formula & space group & case & theory & remark & result \\
\hline
silicon nitride wet-etch step in which two HF molecules cleave the Si-N bond of the model cluster Si(NHSiH$_{3}$)$_{2}$F-NHSiH$_{3}$ in water & - & extra explicit H2O: 3, etchant: 1 mol/L, preassociated, mechanism: associative, path: alternative to lowest found & ωB97M-V/C-PCM//B3LYP-D4 & this method missed its lab check; ωB97M-V's Si-N barriers are far below those from measured etch rates & Gibbs free energy barrier at 25 °C (largest rise from the reactants or any preceding minimum) 53.0 kJ/mol \\
monoclinic P21/c ZrO$_{2}$ with 6.25% cation-site Mg doping and 3.12% of O sites vacant for charge compensation & - & lattice-matched to the polar phase's (111) plane under +2% biaxial strain, own minimum-energy orientation, cation disorder from a single Zr$_{30}$Mg$_{2}$O$_{62}$ SQS & PBEsol & not checked against measurements & shortest pseudocubic lattice parameter 4.970 Å; intermediate-length cell edge in the pseudocubic setting 5.138 Å; pseudocubic long-axis length 5.305 Å \\
dissociation of gas-phase InCl$_{2}$(OH$_{2}$) on electron capture into neutral Cl and a loose fragment complex of overall formula InCl(OH$_{2}$)⁻ & - & - & ωB97M-V//ωB97X-D3(BJ) & not checked against measurements & E$_{th}$ (thermochemical, 0 K) 1.66 eV \\
non-crystalline Ga-Zn oxide of metal composition Ga:Zn = 5:1 & - & O atom (bonded to 3 Ga; 3.54 Å from the defect) at an O vacancy holding one H (charge -1; as H on metal; the missing O was bonded to 3 Ga; nearest metals Ga at 1.5 Å, Ga at 1.7 Å, Ga at 2.1 Å, Ga at 3.2 Å and Ga at 3.4 Å) & r2SCAN & not checked against measurements; a learned potential made the glass; metals trap two of the electrons, and in HSE06 such forms are almost never as stable as charge +1; without the cell's charged background, about 0.2 eV higher per unit of positive charge; with the core hole its sign may differ & initial-state O 1s core-level shift (CLS) from the mean O binding energy in the defect-free film 0.28 eV; defect-induced initial-state shift in the O 1s binding energy of the same atom 0.00 eV \\
amorphous form of InGaZnO$_{4}$ & - & O atom (bonded to 2 In, 1 Ga and 1 Zn; 3.59 Å from the defect) at interstitial H (charge -1; as H on metal; nearest metals In at 1.8 Å, In at 1.9 Å, Ga at 3.1 Å, Ga at 3.2 Å and Zn at 3.4 Å) & HSE06 on r2SCAN geometries & such values missed their lab check; a learned potential made the glass; usually not the lowest form at this charge; includes a lasting rearrangement of the glass; the sign means little, as η is near 1 & ¹⁷O quadrupolar coupling constant C_Q -1.38 MHz \\
freestanding Hf$_{0.5}$Zr$_{0.5}$O$_{2}$ membrane with (110) faces and 7 cation layers, derived from the monoclinic P21/c polymorph & - & Hf and Zr ordered on alternating planes, unpassivated & r2SCAN+rVV10 & not checked against measurements & tensile (+) or compressive (−) surface stress along the cell's 5.27 Å axis -0.59 N/m; τ$_{⊥}$ (surface stress normal to the 5.27 Å cell edge, tension positive) 4.26 N/m; surface shear stress magnitude along the 5.27 Å cell vector 0.12 N/m \\
O(2×1)/Mo(110) with threefold-hollow adsorption at θ_O = 0.5 & - & C atom (in C2F3O2; bonded to 2 O and C) of reacted CF3COOH (split into C2F3O2 (on Mo) and H (on Mo)), areal coverage of 0.89 per square nanometer & r2SCAN+rVV10 & other products may be lower & shortest C-O bond distance 1.19 Å; longest C–O bond length 1.35 Å; C–C bond length 1.54 Å; height above the topmost non-hydrogen atom of the adsorbate-free surface 1.7 Å \\
the product complex of the gas-phase abstraction RhCl3 + H → RhCl2 + HCl & - & doublet & PW6B95-D3(BJ)//ωB97X-D3(BJ) & not checked against measurements; a ground state's spin is unsure & enthalpy minus the summed enthalpies of the isolated reactants, all at 298 K -249.1 kJ/mol \\
Cl/Si(100), coverage 13.5 Cl nm⁻², adsorbed on the clean p(2×2) buckled-dimer reconstruction & - & removal of one surface atom as SiCl3(g), cell area 1.18 nm² & HSE06//r2SCAN+rVV10 & not checked against measurements; a rebuilt layer, which a real surface needn't reach; an upper bound & lowest removal energy found among the sites, with any ligands supplied by the surface 1.84 eV \\
A-La$_{2}$O$_{3}$ & - & missing O atom (VO), charge state -1, spin-1/2, near-C3v symmetry, at the O site coordinated by 6 La (mean distance 2.73 Å) & DD-PBE0 on HSE06 geometries & this charge is never the stable one; the defect's images may have set the spin's place & spin population summed over all La atoms 0.53 electrons; spin population summed over all O atoms 0.47 electrons \\
SiH$_{2}$Cl$_{2}$* dissociation to SiH$_{2}$Cl* + Cl* at the (111) surface of rhodium & - & - & RPBE//rev-vdW-DF2 & it probably has a faster way to split; only an estimate, as no saddle converged; a reactant or product has no intact minimum & apparent activation barrier, referenced to the gas-phase reactant 0.41 eV \\
gas-phase bond fission of CH$_{3}$CF$_{2}$CH$_{3}$ yielding CH$_{3}$CFCH$_{3}$ + F & - & parent molecule: 2,2-difluoropropane & ωB97M-V//ωB97X-D3(BJ) & not checked against measurements & D_0 5.24 eV \\
electron-impact fragmentation of IrF(CO)$_{3}$ gas into the anion IrF(CO)$_{2}$⁻ and the cation CO⁺ & - & - & r2SCAN-D4//ωB97X-D3(BJ) & not checked against measurements & E$_{th}$ (thermochemical, 0 K) 13.39 eV \\
amorphous indium gallium zinc oxide with an atomic ratio of In:Ga:Zn = 2:1:2 & - & O atom (bonded to 2 In and 2 Zn; 3.47 Å from the defect) at an O vacancy holding two H (charge 0; as two H on metals; the missing O was bonded to 3 In and 1 Ga; nearest metals Ga at 1.9 Å, In at 2.3 Å, In at 2.6 Å, In at 2.6 Å and Ga at 3.3 Å) & HSE06 on r2SCAN geometries & such values missed their lab check; a learned potential made the glass & ¹⁷O quadrupolar coupling constant C_Q -2.43 MHz \\
AlCl3/anatase TiO2(101) adsorption system with a bare substrate & - & molecular adsorbate, areal density 0.86 nm⁻² & HSE06-D3//r2SCAN+rVV10 & not checked against measurements; counts from the monomer, though the vapour can be largely dimers & E$_{ads}$ (negative for stable adsorption) -2.86 eV \\
dissociative electron attachment to gas-phase ZrCl yielding Cl⁻ and Zr & - & - & PBE0-D3(BJ)//ωB97X-D3(BJ) & not checked against measurements; a ground state's spin is unsure; an atom's spin-orbit lowering may be too small & E$_{th}$ (thermochemical, 0 K) 1.49 eV \\
the reaction Mo(NH2)F6* → Mo(NH)F6* + H* on Mo/N-terminated β-Mo2N(001) & - & - & rev-vdW-DF2 & - & N-H bond length in the transition state (breaking bond) 1.50 Å; imaginary frequency of the transition state (magnitude, rigid slab) 1301 cm-1; net adsorbate charge at the transition state from Bader analysis -1.85 e; ZPVE correction to the forward barrier height -0.21 eV \\
4H-SiC & P63mc & vacancy of Si next to interstitial H, 4H polytype, charge -2, C1 but nearly Cs symmetry, local vibrational mode: the highest of 3, mainly a stretch of C-H & r2SCAN & - & change in harmonic wavenumber upon deuteration at the defect's H site -789.0 cm-1; harmonic frequency ratio r = ω(H)/ω(D) for deuterium substitution of the defect's hydrogen 1.363; Δν$_{harm}$ (¹²C→¹³C, one C at 1.10 Å from defect H) -8.3 cm-1 \\
a single Cu adatom at a B step (with a triangular microfacet), with Sn in every second site of its edge, of Cu(111) & - & - & PBEsol & the same calculation in r2SCAN+rVV10 missed its lab check on barriers; the adatom is metastable, as it's lower once it enters or rearranges the surface; the added element's arrangement is assumed & E$_{d}$ on the upper terrace (hop mechanism) 0.075 eV; E$_{d}$ for hopping along the lower side of the step edge 0.378 eV; step-edge crossing barrier for a downward hop, referenced to the adatom at the upper edge 0.644 eV; Ehrlich-Schwoebel (ES) barrier, hopping mechanism, as descent saddle minus terrace saddle 0.621 eV; energy barrier for an adatom at the upper step edge to descend by exchange with a step-edge atom 0.066 eV; E$_{ES}$ (exchange), descent saddle relative to terrace saddle 0.043 eV \\
wurtzite AlN with In on 8.33% of the cation sites and La on 8.33% of the cation sites & - & stress-free, one quasi-random Al40In4La4N48 cell & r2SCAN+rVV10 & - & static dielectric constant perpendicular to c at fixed strain 9.84; ε$_{33}$^S (static) 11.47 \\
amorphous SiO$_{2}$ with 4.1 OH/nm² & - & HfCl4 adsorbed on a full inhibitor layer of butanoic acid (bound by nPrCOOH + OH* → C4H7O2* + H2O; 3.4 per nm²), less one molecule per cell,, supercell area of 1.45 nm² & r2SCAN+rVV10 & one patch of a glass that a learned potential made; the slab has a lower form & shortest distance from the molecule's Cl to the surface's H 2.31 Å; shortest distance from the molecule's Hf to an inhibitor's O 2.20 Å; precursor Hf height above the top non-hydrogen atom of the undisturbed layer -1.6 Å; net charge of the adsorbed molecule by Bader charge analysis -0.06 e \\
bare, unpassivated (10$\bar{1}$0) AlN & - & Cl atom (bonded to Si, and to Al of the surface) of intact adsorbed SiMe3Cl, areal coverage of 1.08 per square nanometer & HSE06 ΔSCF on r2SCAN+rVV10 geometries & its lab check passed, but had no case like this; at best metastable, as a reacted form is lower & E$_{B}$(Cl 2p3/2) (adsorbate-free surface E$_{vac}$ = 0, calibrated to one experimental line) 205.68 eV \\
Ru(0001) with 1.0×10¹⁴ cm⁻² O adsorbed on the terrace & - & etch step *RuO + *O → RuO2(g) (the Ru is an adatom, and takes O from the terrace), cell area 1.01 nm² & r2SCAN+rVV10 & not checked against measurements; a structure isn't fully relaxed & ΔE$_{rxn}$ before desorption of the products 0.46 eV; ΔE$_{reaction}$ (product adsorbed, most stable form found) 0.28 eV \\
YAl3N4 & Cm & As on N's site, an ordered alloy, on the 2a site with 4 Al neighbours at a mean 2.02 Å, in the growth that favours it most, with chemical potentials relative to the elements of -0.75 eV for As and -1.03 eV for N & r2SCAN with HSE06 band edges & a lower state may be missing; the host itself is unstable; the chemical potentials are unsure; not checked against measurements & formation energy (charge +2, Fermi level at VBM) -0.68 eV; formation energy (charge +1, Fermi level at VBM) 0.11 eV; formation energy (charge 0, Fermi level at VBM) 1.04 eV; formation energy (charge -1, Fermi level at VBM) 5.25 eV; ΔH$_{f}$ (E$_{F}$ = E$_{VBM}$ + E$_{g}$/2) 1.04 eV \\